DFT results

NbMoCr2Al2C2 [P3m1], 2 + 2 superlattice by PBE => calculated band gap 0.00 eV
MoSe2, nanosheet, two layers, turned 180°, Se over Mo by LDA (VWN) => calculated band gap 1.06 eV